[RPBE//rev-vdW-DF2] Mo(N(CH3)2)4 adsorbed on Mo(321) precovered with 13.2 O per nm², 1.67 nm² cell (remark: the same calculation in rev-vdW-DF2 missed its lab check on clean surfaces; the layer has a lower arrangement that the search missed): adsorption energy E_ads (negative = bound) = -0.29 eV
[r2SCAN+rVV10//rev-vdW-DF2] reaction Si2H6* → 2 SiH3* on Si-terminated CoSi2(111) precovered with 2.7 (Cp) per nm², 1.49 nm² surface supercell (remark: the same calculation in rev-vdW-DF2 missed its lab check on clean surfaces' barriers; the barrier may be far too high, as the path may not begin at the reactant's lowest pose; the layer rearranges into a higher form than its reference, and a lower one may exist; the search may have missed a lower arrangement of the layer; the clean surface's cell may differ in width): ΔΔE_TS (covered − clean, each vs. gas phase) = 1.27 eV
[a mean-field microkinetic model on rev-vdW-DF2 (worse than guessing on published processes)] thermal (plasma-free) ALD of Ru on Ru(0001), Ru(CO)5 + N2H4 chemistry, doses: 10 Pa for 2 s then 100 Pa for 10 s, with 5 s purges (remark: this model missed its lab check; the model has no sink for the precursor's carbon, so any that stays limits growth; unlimited, CVD-like growth from an endless supply of gas): net growth per cycle (GPC) of Ru at 100 °C = 3.2 atoms/nm²
[r²SCAN] amorphous indium gallium zinc oxide with an atomic ratio of In:Ga:Zn = 2:3:1, Ga atom (bonded to 4 O; to 5 O without the defect; 3.99 Å from the defect) at an O vacancy (charge +2; the missing O was bonded to 1 In and 2 Ga; nearest metals Ga at 1.9 Å, Ga at 2.3 Å, In at 2.5 Å, In at 3.0 Å and Ga at 3.2 Å) (remark: such values missed their lab check; a learned potential made the glass): ⁷¹Ga NMR quadrupolar coupling parameter C_Q = -21.3 MHz, EFG tensor asymmetry = 0.74
[TASK on r2SCAN geometries] InAlP2 (P-4m2) with Si on 1.56% of the P sites (3.4×10²⁰ cm⁻³), ordered alloy, periodic array of neutral dopants, at the undoped r2SCAN lattice, no spin-orbit coupling (remark: not checked against measurements): Si contribution to the conduction band minimum = 0.3 %, CBM spin splitting (minority − majority) = 0.007 eV
[a mean-field microkinetic model on RPBE//rev-vdW-DF2 (worse than guessing on published processes)] thermal ALD of Ti5Si3 on Si/Ti-terminated Ti5Si3(0001) from Ti(N(CH3)2)2Cl2, then SiH2I2, doses: 10 Pa for 2 s then 100 Pa for 10 s, with 5 s purges (remark: this model missed its lab check; growth from the precursor alone may be false; the model has no sink for the precursor's carbon, so any that stays limits growth; some by-products' volatility is assumed; etching; that may be false, as this functional puts deposition too far uphill; etching may be this functional's error): net growth per cycle (GPC) of Si at 200 °C = -0.10 atoms/nm², net growth per cycle (GPC) of Ti at 200 °C = -0.17 atoms/nm²
[HSE06-D3(BJ)//r2SCAN+rVV10] SiO2(101) surface (α-cristobalite) bearing 4.9 OH/nm² as single silanols, reaction O-Zr(NMe2)3* + NH2 → O-Zr(NMe2)2(NMeCH2)* + NH3 (hydrogen abstraction by a radical; following O-H* + Zr(NMe2)4 → O-Zr(NMe2)3* + HNMe2; the grafted Zr is bonded to one O and one OH of the surface), surface cell area 1.63 nm² (remark: not checked against measurements; the starting surface has a lower form): ΔE_ads before reaction (negative if bound) = -0.08 eV, reaction energy from separated reactants to separated products = -0.99 eV, reaction energy to the adsorbed product state, referenced to the separated reactants, before desorption = -1.14 eV, product desorption energy = 0.14 eV
[harmonic transition-state theory on r2SCAN+rVV10//rev-vdW-DF2] step NH3* → NH2* + H* on Si-precovered CsCl-type RuSi(110) (Ru/Si termination, 10.3 Si nm⁻²), 0.97 nm² surface supercell (remark: the same calculation in rev-vdW-DF2 missed its lab check on clean surfaces' barriers): log10 of the rate constant of the forward reaction in s⁻¹ at 200 °C = 11.1, log10 of the rate constant of the forward reaction in s⁻¹ at 300 °C = 11.4, log10 of the rate constant of the forward reaction in s⁻¹ at 400 °C = 11.6, base-10 logarithm of the per-site reverse rate constant in s⁻¹ at 300 °C and unit coverages = 6.2, log10 of the reaction probability per incident gas molecule at 300 °C = 0.0
[GGA-PBEsol] bixbyite In2O3 (Ia-3), B on In's site, C2-symmetric In site, charge +2, B relaxed off the site: distance r(B–O) to the 4th nearest O (counting atoms neighbouring B or its site before relaxation) = 1.55 angstrom, radial force constant for the 4th shortest B–O contact (counting O atoms neighbouring B or its unrelaxed site) = 3.7 eV/Å², distance r(B–O) to the 5th nearest O (counting atoms neighbouring B or its site before relaxation) = 2.49 angstrom, radial force constant for the 5th shortest B–O contact (counting O atoms neighbouring B or its unrelaxed site) = 1.5 eV/Å², distance r(B–O) to the 6th nearest O (counting atoms neighbouring B or its site before relaxation) = 3.22 angstrom, radial force constant for the 6th shortest B–O contact (counting O atoms neighbouring B or its unrelaxed site) = -0.5 eV/Å²
[r2SCAN+rVV10] wurtzite GaN co-doped with Ca (16.7% of cation sites) and Si (16.7% of cation sites), (0001)-oriented film at 0% biaxial strain, single Ga32Ca8Si8N48 special quasirandom structure (remark: not checked against measurements): ε11^S (static, ⊥ c) = 10.68, c-axis static dielectric constant, strain-clamped = 11.90
[r²SCAN] InGaZnO4 (amorphous, low density, 4.75 g/cm³), O atom (bonded to 1 In and 2 Zn; 3.52 Å from the defect) at an O vacancy holding two H (charge 0; as two H on metals; the missing O was bonded to 2 In, 1 Ga and 1 Zn; nearest metals In at 2.0 Å, Ga at 2.3 Å, Zn at 2.6 Å, In at 2.6 Å and Zn at 3.5 Å) (remark: not checked against measurements; a learned potential made the glass; includes a lasting rearrangement of the glass; with the core hole its sign may differ): initial-state contribution to the O 1s binding energy shift from the average over O atoms in the defect-free film = 0.05 eV, initial-state O 1s core-level binding energy shift relative to the same atom in the defect-free structure = 0.01 eV
[r²SCAN] an O vacancy near the interface of Hf0.5Zr0.5O2/SiO2 on Si(001), 2.6 Å into the amorphous SiO2 from interface 4, the lower (001) face of Si against SiO2, at a site bonded to 2 Si, Fermi level at the VBM of Si, against O2 molecules (remark: one site in one model; includes a wider rearrangement of the stack; not converged with the cell's size; not checked against measurements): formation energy, charge state +2 = 6.10 eV, formation energy, charge state 0 = 5.72 eV
[r2SCAN+rVV10] wurtzite AlN co-doped with Zn (16.7% of cation sites) and Zr (16.7% of cation sites), (0001)-oriented film at +2% biaxial strain, single Al32Zn8Zr8N48 special quasirandom structure: average bond length of N = 1.954 angstrom
[RPBE//r2SCAN+rVV10] CuBr (110) surface, reaction Cu(PMe3)2* + Br* → Cu vacancy + CuBr(PMe3)2(g) at a top Cu atom (originally bonded to 3 Br), surface unit cell of 1.78 nm² (remark: not checked against measurements; a state may be metastable; the whole slab distorted, so it may not be the real surface): desorption energy of the volatile etch product = -0.05 eV
[LC-ωPBE-D3(BJ)/SMD//B3LYP-D4] aqueous cleavage of the Si-O bond of Si(OSiH3)2(O⁻)-OSiH3 (a cluster model of SiO2 in an alkali) by F⁻, 3 added explicit waters, c(etchant) = 1 mol/L, along the associative path (remark: this method missed its lab check; a structure keeps a stray imaginary mode; continuum solvation is poor at so high a charge): relative free energy of the second TS (reference: separated reactants), new Si–O bond forming as an Si–O bond breaks, 25 °C = 84.8 kJ/mol
[r²SCAN] amorphous indium gallium zinc oxide with an atomic ratio of In:Ga:Zn = 2:1:3, In atom (bonded to 6 O; 3.79 Å from the defect) at an O vacancy holding one H (charge -1; as H on metal; the missing O was bonded to 1 In, 1 Ga and 1 Zn; nearest metals Zn at 1.7 Å, Ga at 1.7 Å, In at 2.3 Å, In at 2.8 Å and Zn at 3.2 Å) (remark: such values missed their lab check, which had only other elements; a learned potential made the glass; it may ionize in a larger cell; metals trap two of the electrons, and in HSE06 such forms are almost never as stable as charge +1; the sign means little, as η is near 1): ¹¹⁵In quadrupolar coupling constant C_Q = 214 MHz, EFG tensor asymmetry = 0.97
[LAK on r2SCAN geometries] amorphous indium gallium zinc oxide with an atomic ratio of In:Ga:Zn = 1:1:2, O atom (bonded to 2 Ga and 1 Zn; 3.70 Å from the defect) at an O vacancy with one H 3.1 Å away (charge -1; as H on metal; the missing O was bonded to 1 In, 1 Ga and 2 Zn; the metals nearest to the vacant site are In at 1.7 Å, In at 2.1 Å, Zn at 2.2 Å, Ga at 2.7 Å and Zn at 3.2 Å) (remark: such values missed their lab check; a learned potential made the glass; metals trap two of the electrons, and in HSE06 such forms are almost never as stable as charge +1; includes a lasting rearrangement of the glass): ¹⁷O quadrupole coupling constant (C_Q) = 3.87 MHz
[HISS] Ga on Hf's site near the interface of amorphous HfO2 on amorphous In3GaZn2O8, 0.7 Å into the amorphous HfO2 from interface 2, at a site bonded to 8 O (remark: one site in one model; shallow levels aren't counted): most stable defect charge state with the Fermi energy at the amorphous In3GaZn2O8 valence-band edge = 0.00 e, q(EF = E_CBM), a-In3GaZn2O8 = -1 e
[DD-r2SCAN] 4H-SiC (P63mc), B on C's site next to Mg on Si's site, on the quasi-cubic site of C and the quasi-cubic site of Si, net spin 1 μB at charge +2 and 2 μB at charge +1 (remark: it has rearranged away from the named sites; one charge is never the lowest (negative U); the same atoms are lower as another defect; such values missed their lab check): relaxation energy in charge state +2, from the equilibrium geometry of charge state +1 = 0.45 eV, Huang–Rhys factor S for relaxation in charge state +2 from the geometry of charge state +1 = 9.7, effective phonon energy ħΩ in charge state +2, along the +2/+1 configuration coordinate = 40 meV, relaxation energy in charge state +1, from the equilibrium geometry of charge state +2 = 0.48 eV, Huang–Rhys factor S for relaxation in charge state +1 from the geometry of charge state +2 = 10, effective phonon energy ħΩ in charge state +1, along the +2/+1 configuration coordinate = 41 meV
[binary-encounter-Bethe (BEB) theory on Hartree-Fock orbitals with an ωB97M-V threshold] gaseous CaF, name: calcium monofluoride (remark: this method missed its lab check): peak electron-impact total ionization cross section (TICS) = 5.25 Å²
[r2SCAN ΔSCF] Ca1 F2 (Fm-3m), H_i-Na_Ca pair, charge 0, atom: F with 1 H at 1.13 Å, 1 F at 2.26 Å, 3 Ca at 2.48 to 2.52 Å and 1 Na at 2.54 Å, 1.1 Å from the defect (remark: such values missed their lab check, which had only other elements): F 1s BE shift vs. pristine crystal = 1.90 eV, F 1s BE shift due to initial-state effects, relative to the perfect lattice = 1.64 eV, final-state contribution to the F 1s core-level shift relative to the perfect crystal = 0.26 eV
[transition-state theory with Eckart tunneling on PBE0-D3(BJ)//ωB97X-D3(BJ)] gas-phase ligand exchange Cu(P(CH3)3)(acac) + Zn(C2H5)2 → Cu(P(CH3)3)(C2H5) + Zn(C2H5)(acac), acac: acetylacetonate (remark: not checked against measurements; a lower saddle may exist; overstated, as the saddle lies below the reactants; another path may be far faster): log10 of the high-pressure-limit rate constant (cm³ molecule⁻¹ s⁻¹) at 100 °C = -14.3, log10 of the high-pressure-limit rate constant (cm³ molecule⁻¹ s⁻¹) at 200 °C = -14.9, log10 of the high-pressure-limit rate constant (cm³ molecule⁻¹ s⁻¹) at 300 °C = -15.3, log10 of the high-pressure-limit rate constant (cm³ molecule⁻¹ s⁻¹) at 400 °C = -15.5
[HSE06 ΔSCF on r2SCAN+rVV10 geometries] ZnO(0001) (wurtzite, hydroxylated, 5.6 bridging OH/nm²), surface Zn atom (bonded to 3 O, and to N of the adsorbate; 1.1 Å below the adsorbate-free surface's top heavy atom) beside the adsorbed product of the step O-Sn(iPr)(NMe2)2* + H2O → O-Sn(iPr)(NMe2)(OH)* + HNMe2 (earlier: Sn(iPr)(NMe2)3 binds at O-H and loses NMe2 as HNMe2), surface coverage 0.92 nm⁻² (remark: its lab check passed, but had no case like this; the slab has an unscreened polarization field; the slab's own field lowers the top's lines by roughly 0.2 eV against the substrate's; its calibration, in a metal, may not carry over; the product may have lower forms): EB(Zn 2p3/2) (adsorbate-free surface E_vac = 0, calibrated to one experimental line) = 1024.37 eV
[r²SCAN] amorphous Ga-Zn oxide (Ga:Zn = 5:1), Ga atom (bonded to 4 O at 1.79 to 1.87 Å), defect-free, quenched sample 8 (remark: such values missed their lab check; a learned potential made the glass; the sign means little, as η is near 1): ⁷¹Ga NMR quadrupolar coupling parameter C_Q = -15.1 MHz, EFG tensor asymmetry = 0.93
[r²SCAN] In-Ga-O in the amorphous phase (In:Ga at. ratio 1:2), Ga atom (bonded to 4 O at 1.82 to 1.86 Å), quenched structure 6, no defects (remark: such values missed their lab check; a learned potential made the glass): ⁷¹Ga NMR quadrupolar coupling parameter C_Q = -9.6 MHz, EFG tensor asymmetry = 0.26
[RPBE//r2SCAN+rVV10] initially bare Co(0001), after adsorbing 6.3 Cl per nm², 0.63 nm² cell (remark: r2SCAN+rVV10 missed its lab check on level shifts): work function Φ = 4.97 eV, Φ(modified) − Φ(unmodified) = 0.14 eV
[ωB97X-D3(BJ)] gas-phase protolysis of Si(CH3)3(N(CH3)2) by PH3 to CH3N(CH3)Si(CH3)2PH2 + CH4: molar reaction entropy ΔrS at T = 298 K and p = 1 bar = -14.2 J/(mol K), change in zero-point energy on reaction = 5.9 kJ/mol
[r2SCAN+rVV10 on r2SCAN geometries] H-terminated Si(100)-(2×1) with 3.4 H per nm² replaced by F, one impact of a neutral 25 eV Ar atom, incident along the surface normal, on a trajectory passing 1.44 Å from the F atom 1.5 Å above the top and 1.75 Å from the Si atom at the top, substrate at 0 K, at the moment of maximum force on the projectile (remark: not checked against measurements; one trajectory, not a mean): E_pot relative to the resting slab plus the isolated projectile = 8.58 eV
[harmonic transition-state theory on rev-vdW-DF2] elementary step AlH2(CH3O)* → AlH2* + CH3O* on the Al-terminated D0₂₃-ZrAl3(110) slab (remark: this method missed its lab check on barriers): log10 of the rate constant of the forward reaction in s⁻¹ at 200 °C = 5.3, log10 of the rate constant of the forward reaction in s⁻¹ at 300 °C = 6.6, log10 of the rate constant of the forward reaction in s⁻¹ at 400 °C = 7.5, base-10 logarithm of the per-site reverse rate constant in s⁻¹ at 300 °C and unit coverages = 8.5, log10 of the reaction probability per incident gas molecule at 300 °C = 0.0
[harmonic transition-state theory on r2SCAN+rVV10//rev-vdW-DF2] reaction HfH(cyclo[CCHCHCHCH])Cp(NH)Cl* → HfH(cyclo[CCHCHCHCH])(NH)Cl* + (Cp)* on Hf/N-terminated HfN(100) (remark: the same calculation in rev-vdW-DF2 missed its lab check on barriers): log10 of the rate constant of the forward reaction in s⁻¹ at 200 °C = -3.5, log10 of the rate constant of the forward reaction in s⁻¹ at 300 °C = -0.6, log10 of the rate constant of the forward reaction in s⁻¹ at 400 °C = 1.4, base-10 logarithm of the per-site reverse rate constant in s⁻¹ at 300 °C and unit coverages = -2.2
[ωB97M-V//r2SCAN+rVV10] hydroxylated monoclinic ZrO2(-111) with 4.5×10¹⁴ cm⁻² bridging OH groups, reaction O-Zr(C5H5)(NMe2)2* → O-ZrH(C5H5)(NMe2)* + MeN=CH2 (β-hydride elimination; following O-H* + ZrCp(NMe2)3 → O-Zr(C5H5)(NMe2)2* + HNMe2; the grafted Zr is bonded to two O of the surface), surface cell area 1.33 nm² (remark: not checked against measurements; a lower path may exist; the saddle may be that of another motion): E_act = 2.28 eV, activation energy of the reverse reaction starting from the adsorbed products = 1.37 eV
[ωB97M-V/SMD//B3LYP-D4] TS1 for cleavage of the Si–N bond of SiF3–N(SiH3)2 (silicon nitride cluster model) by aqueous H3PO4, no further explicit waters, etchant at 1 mol/L, associative path; at this point: Si-O forms: Wiberg index of the scissile Si–N bond to the leaving group = 0.80, IAO-derived charge of the silicon center = 2.01 e, IAO charge on the leaving N = -1.35 e, Si-O Wiberg bond order (forming bond) = 0.19